Simulation summary

At the DFT (LDA) level, Ge1 H4 I3 N1 (R3, No. 146) (remark: doubtful: it relaxed to a cell whose proportions differ from the given one's by over 8%) shows a hole effective mass m$_h$* harmonically averaged over directions of 0.110 m_e.

At the LDA+SOC level, ordered Hf$_{0.5}$Ti$_{0.5}$S$_2$ (I$\bar{4}$, No. 82) (remark: doubtful) shows a hole effective mass m$_h$* harmonically averaged over directions of 1.800 m_e.

At the r2SCAN+D3(BJ) level, GaAl2S3 (C2/m) shows a hole effective mass m$_h$* harmonically averaged over directions of 1.317 m_e.

According to TASK, Li1 Na1 S2 Zn1 (P3m1, No. 156) (+0.75% equibiaxial strain in (0001)) has a hole effective mass m$_h$* harmonically averaged over directions of 0.981 m_e.

According to rev-vdW-DF2, Br6 Mg1 Sn2 (C2/m, No. 12) has a hole effective mass m$_h$* harmonically averaged over directions of 0.957 m_e, an isotropic shear modulus μ (Hill approximation) of 8.69 GPa, a VRH Young's modulus of 22.54 GPa and a Poisson's ratio (Voigt–Reuss–Hill average) of 0.297.

At the WC level, K3SeF (Pm-3m) (on the lattice of K3TeF) shows a hole effective mass m$_h$* harmonically averaged over directions of 0.877 m_e.

At the rVV10 level, FeN3O3Br (P63mc) (at 1 GPa) (remark: doubtful) shows a hole effective mass m$_h$* harmonically averaged over directions of 2.914 m_e.

At the mBJ level, F4 K1 Sb1 (C2, No. 5) (remark: doubtful) shows a hole effective mass m$_h$* harmonically averaged over directions of 5.162 m_e.

At the LAK level, Ba1 O8 Pb2 Ta2 (R3m, No. 160) shows a hole effective mass m$_h$* harmonically averaged over directions of 1.264 m_e.

According to DFT (LDA), MgCd3Zn2S6 (P3m1) (-1% biaxial strain in the (11-20) plane) has a hole effective mass m$_h$* harmonically averaged over directions of 0.484 m_e.

According to DFT (LDA), C1 Cl3 F3 Si1 (C2/m, No. 12) (remark: doubtful) has a hole effective mass m$_h$* harmonically averaged over directions of 2.952 m_e.

According to TASK, AlB6Sb7 (R3) has a hole effective mass m$_h$* harmonically averaged over directions of 0.167 m_e.

At the HSE06+D3 level, C$_4$H$_3$N$_3$ (Pc, No. 7) (+4.5% [001] uniaxial strain) (remark: doubtful) shows a hole effective mass m$_h$* harmonically averaged over directions of 5.861 m_e.

At the r2SCAN+D3(BJ) level, N2 O2 Pt1 (R$\bar{3}$m, No. 166) (remark: doubtful) shows a hole effective mass m$_h$* harmonically averaged over directions of 3.627 m_e.

At the rVV10 level, Br6 Pd1 Se2 (P$\bar{1}$, No. 2) shows a hole effective mass m$_h$* harmonically averaged over directions of 1.086 m_e, an isotropic shear modulus μ (Hill approximation) of 5.10 GPa, a VRH Young's modulus of 13.85 GPa and a Poisson's ratio (Voigt–Reuss–Hill average) of 0.357.

At the DFT-r2SCAN level, C2 Ca1 O6 Sn1 (R$\bar{3}$, No. 148) (+1.5% equibiaxial strain in (0001)) (remark: doubtful) shows a hole effective mass m$_h$* harmonically averaged over directions of 2.530 m_e.

According to GLLB-SC, CdH2F4 (Fddd) (remark: doubtful) has a hole effective mass m$_h$* harmonically averaged over directions of 3.649 m_e.

At the DFT-r2SCAN level, La4 O10 Pb1 Sn1 (P2/m, No. 10) (+4.5% [010] uniaxial strain) shows a hole effective mass m$_h$* harmonically averaged over directions of 1.930 m_e, a strain energy per atom of 18.66 meV/atom and a longitudinal stress in uniaxial tension (+) or compression (−) of 9.442 GPa.

At the r2SCAN+D3(BJ) level, Ga4Se3S (Cm) shows a hole effective mass m$_h$* harmonically averaged over directions of 0.360 m_e.

At the mBJ level, Ba4 Hf3 O10 (I4/mmm, No. 139) (remark: doubtful) shows a hole effective mass m$_h$* harmonically averaged over directions of 1.716 m_e.

At the DFT-PBEsol level, R-Nb$_2$O$_5$ (-1.2% [001] uniaxial strain) shows a hole effective mass m$_h$* harmonically averaged over directions of 1.932 m_e, a strain energy per atom of 1.573 meV/atom and a longitudinal stress in uniaxial tension (+) or compression (−) of -2.995 GPa.

At the DFT-r2SCAN level, Cs1 Na2 O4 V1 (I$\bar{4}$2m, No. 121) (remark: doubtful) shows a hole effective mass m$_h$* harmonically averaged over directions of 2.173 m_e.

According to DFT-PBEsol, MgHg2ZnTe4 (P-4m2) (+0.5% uniaxial strain along [001]) has a hole effective mass m$_h$* harmonically averaged over directions of 0.085 m_e, a strain energy per atom of 0.065 meV/atom and a longitudinal stress in uniaxial tension (+) or compression (−) of 0.130 GPa.

At the vdW-DF level, CuGaSnSe4 (I-4) shows a hole effective mass m$_h$* harmonically averaged over directions of 0.388 m_e.

According to HSE06+D3(BJ), C20H12F2N4O4 (C2/c) (+0.5% biaxial strain in the (100) plane) (remark: doubtful) has a hole effective mass m$_h$* harmonically averaged over directions of 6.215 m_e.

At the MS-B86bl level, cubic perovskite CdCsF3 (Pm-3m, #221) (remark: doubtful) shows a hole effective mass m$_h$* harmonically averaged over directions of 1.164 m_e.

At the TASK level, Na1 O6 Sc1 Sn2 (R3, No. 146) shows a hole effective mass m$_h$* harmonically averaged over directions of 3.606 m_e.

At the DFT-r2SCAN level, La2Hf2SiO9 (C2/m) (on the lattice of La2Ti2SiO9) (remark: doubtful) shows a hole effective mass m$_h$* harmonically averaged over directions of 1.645 m_e.

According to BLYP, O9 Si4 Sn1 (C2, No. 5) (remark: doubtful) has a hole effective mass m$_h$* harmonically averaged over directions of 4.118 m_e.

According to DFT-r2SCAN, 2H-ZnSe has a hole effective mass m$_h$* harmonically averaged over directions of 0.342 m_e. As measured, ZnSe (zincblende, F-43m) has a hole mass of 0.6 m_e (300 K).

At the MS1 level, Al2 Mg1 Se4 (R$\bar{3}$m, No. 166) shows a hole effective mass m$_h$* harmonically averaged over directions of 0.829 m_e.

According to DFT-PBEsol, Ca1 H6 Lu1 Na1 (P$\bar{6}$, No. 174) (+0.8% equibiaxial strain in (11$\bar{2}$0)) (remark: doubtful) has a hole effective mass m$_h$* harmonically averaged over directions of 1.282 m_e.